First-principles data

Formula; System; Theory; Remark; Result
Cu-decorated Σ7 (21-30)[0001] STGB of HCP Ru; on Ru sites, solute coverage 3.28 atoms/nm²; r²SCAN; the solute changed the boundary's structure; "shortest Cu–Ru interatomic distance 2.38 Å; copper solute charge by Bader partitioning 0.01 e; solute-induced expansion normal to the boundary (relative to the clean boundary) -0.16 Å"
Σ3 (111) symmetric tilt grain boundary about the [1-10] axis in CsCl-type RuAl, with Cu substituting for Ru; 3.24 solute atoms/nm²; r²SCAN; the solute's site lies off the boundary plane; "shortest Cu–Ru interatomic distance 2.45 Å; shortest Cu–Al interatomic distance 2.47 Å; copper solute charge by Bader partitioning -0.97 e; solute-induced expansion normal to the boundary (relative to the clean boundary) -0.02 Å"